DFT results

According to MACE-MPA-0 (machine-learned potential), a neutral Cu-site vacancy (site 3 of 3) in Pd4NiCu3 (P4/mmm) (32-atom supercell, elemental reference states) has a formation energy of 1.18 eV.

According to SevenNet-l3i5 (machine-learned potential), a neutral F-site vacancy (site 3 of 3) in Mg2AgF5 (Cmcm) (48-atom supercell, elemental reference states) has a formation energy of 4.02 eV.

At the MACE-MPA-0 (machine-learned potential) level, a neutral Te-site vacancy (next to 3 Cd and 3 Pb) in Pb2CdSeTe2 (P3m1) (24-atom supercell, elemental reference states) shows a formation energy of 1.29 eV.

According to hybrid DFT (HSE06), a neutral Hf vacancy in HfZrAsP (P-3m1) (32-atom cell, from the pure elements) (remark: doubtful: it includes the strain energy of another functional's geometry) has a formation energy of 3.64 eV.